Computed values

MnZn₂Ga₂P₄ (I4̄2m) | r²SCAN+rVV10 | mass density: 4.40 g/cm^3 | energy relative to competing phases: 91 meV/atom | E_coh: 3.35 eV atom⁻¹
Mn₂CoGeC (P4/mmm) | DFT-r2SCAN | mass density: 6.99 g/cm^3 | energy relative to competing phases: 199 meV/atom | E_coh: 4.51 eV atom⁻¹ | DOS(E_F): 0.82 per eV per atom
BaAlSn₃ (C2/m) | DFT-r2SCAN | mass density: 5.54 g/cm^3 | energy relative to competing phases: 0 meV/atom | E_coh: 3.50 eV atom⁻¹ | DOS(E_F): 0.10 per eV per atom
pyrochroite Mn(OH)2 (P-3m1) | r²SCAN+U | mass density: 3.29 g/cm^3 | energy relative to competing phases: -26 meV/atom; vs experiment: density 3.26 g/cm³ (298 K)
CuSO₄ (C2/c) | r²SCAN+U | mass density: 3.91 g/cm^3 | energy relative to competing phases: -61 meV/atom; vs experiment: CuSO4 (chalcocyanite, Pnma): density 3.89 g/cm³ (calculated from the cell, X-ray cell)
Ni₃TiO₅ (C2/m) | r²SCAN+U | mass density: 5.54 g/cm^3 | energy relative to competing phases: 76 meV/atom
IrV₂O₇ (C2) | r²SCAN+rVV10 | mass density: 5.47 g/cm^3 | energy relative to competing phases: 233 meV/atom | E_coh: 5.56 eV atom⁻¹ | DOS(E_F): 0.19 per eV per atom
Mn3PdGa8 (P4/mmm) | DFT-r2SCAN | mass density: 6.83 g/cm^3 | energy relative to competing phases: 55 meV/atom | E_coh: 3.24 eV atom⁻¹ | DOS(E_F): 0.36 per eV per atom
MnCo (Imma) | DFT-r2SCAN | mass density: 7.63 g/cm^3 | energy relative to competing phases: 90 meV/atom | E_coh: 4.08 eV atom⁻¹ | DOS(E_F): 0.46 per eV per atom
Bi₂O₃ (P4₁2₁2) | r²SCAN+rVV10 | mass density: 9.49 g/cm^3 | E_coh: 4.05 eV atom⁻¹; vs experiment: Bi2O3 (P21/c): cohesive energy 1735.6 kJ/mol (298 K, enthalpy of atomisation at 298.15 K); Bi2O3 (α (bismite), P21/c): density 9.371 g/cm³ (X-ray)
NaAuHfO₃ (C2/c) | DFT-r2SCAN | mass density: 8.55 g/cm^3 | energy relative to competing phases: 81 meV/atom | E_coh: 5.57 eV atom⁻¹
GaSi₂Sb (P3) | r²SCAN+rVV10 | mass density: 4.24 g/cm^3 | energy relative to competing phases: 72 meV/atom | E_coh: 3.90 eV atom⁻¹ | DOS(E_F): 0.10 per eV per atom
CrTiF8 (P-1) | r²SCAN+U+rVV10 | mass density: 3.49 g/cm^3 | energy relative to competing phases: 1 meV/atom
Fe₂₁Ga₇O₄₀ (C2) | r²SCAN+U | mass density: 5.20 g/cm^3 | energy relative to competing phases: 32 meV/atom
MnRhO₂(SeO₃) (P1̄) | r²SCAN+U+rVV10 | mass density: 5.53 g/cm^3 | energy relative to competing phases: 102 meV/atom | DOS(E_F): 0.18 per eV per atom
ZrFeRu2B4 (P-6m2) | DFT-r2SCAN | mass density: 7.57 g/cm^3 | energy relative to competing phases: 272 meV/atom | E_coh: 6.28 eV atom⁻¹ | DOS(E_F): 0.51 per eV per atom
Mg₃RuO₅ (Cmc2₁) | DFT-r2SCAN | mass density: 4.74 g/cm^3 | energy relative to competing phases: 92 meV/atom | E_coh: 5.14 eV atom⁻¹
Te4SO4 (P-1), no spin | r²SCAN+rVV10 | mass density: 5.20 g/cm^3 | E_coh: 3.43 eV atom⁻¹ | DOS(E_F): 0.118 per eV per atom
ZrAg₄As₃ (P2₁/c) | r²SCAN+rVV10 | mass density: 8.48 g/cm^3 | energy relative to competing phases: 56 meV/atom | E_coh: 3.80 eV atom⁻¹ | DOS(E_F): 0.25 per eV per atom
Ga5RuO4 (P-42m) | DFT-r2SCAN | mass density: 6.18 g/cm^3 | energy relative to competing phases: 321 meV/atom | E_coh: 4.40 eV atom⁻¹ | DOS(E_F): 0.23 per eV per atom
AgNbSiS₄ (P4₁22) | r²SCAN+rVV10 | mass density: 4.47 g/cm^3 | energy relative to competing phases: 259 meV/atom | E_coh: 4.47 eV atom⁻¹ | DOS(E_F): 0.09 per eV per atom
Re₂OsC (P6₃mc) | DFT-r2SCAN | mass density: 19.59 g/cm^3 | energy relative to competing phases: 56 meV/atom | E_coh: 7.73 eV atom⁻¹ | DOS(E_F): 0.38 per eV per atom
Cu₂FeCrO₄ (P2/m) | r²SCAN+U | mass density: 5.54 g/cm^3
Pd₅Te₄ (I4/m) | r²SCAN+rVV10 | mass density: 9.22 g/cm^3 | E_coh: 3.91 eV atom⁻¹ | DOS(E_F): 0.463 per eV per atom
Ir₂Si₃ (P3̄m1) | DFT-r2SCAN | mass density: 10.74 g/cm^3 | E_coh: 6.10 eV atom⁻¹ | DOS(E_F): 0.176 per eV per atom
Mn₂Co₅Sn (P4/mmm) | DFT-r2SCAN | mass density: 8.69 g/cm^3 | energy relative to competing phases: 14 meV/atom | E_coh: 4.28 eV atom⁻¹ | DOS(E_F): 0.21 per eV per atom
MgBeSe₂ (I4̄2d) | r²SCAN+rVV10 | mass density: 3.76 g/cm^3 | energy relative to competing phases: 53 meV/atom | E_coh: 3.93 eV atom⁻¹
YVCo3 (R-3m) | DFT-r2SCAN | mass density: 6.76 g/cm^3 | energy relative to competing phases: 76 meV/atom | E_coh: 4.66 eV atom⁻¹ | DOS(E_F): 0.56 per eV per atom
NiPt (R3̄m) | DFT-r2SCAN | mass density: 15.74 g/cm^3 | energy relative to competing phases: 19 meV/atom | E_coh: 5.28 eV atom⁻¹ | DOS(E_F): 0.61 per eV per atom
Fe₃GaO₆ (Cm) | r²SCAN+U | mass density: 5.03 g/cm^3 | energy relative to competing phases: 35 meV/atom
VFeSn (Cm) | DFT-r2SCAN | mass density: 8.05 g/cm^3 | E_coh: 4.04 eV atom⁻¹ | DOS(E_F): 0.488 per eV per atom
Ir₃BSb (P1̄) | r²SCAN+rVV10 | mass density: 15.16 g/cm^3 | energy relative to competing phases: 101 meV/atom | E_coh: 6.52 eV atom⁻¹ | DOS(E_F): 0.43 per eV per atom